Simulation summary

Be4Si4SbAs7 (P1)
functional: DFT (r2SCAN)
formation enthalpy: -0.23 eV per atom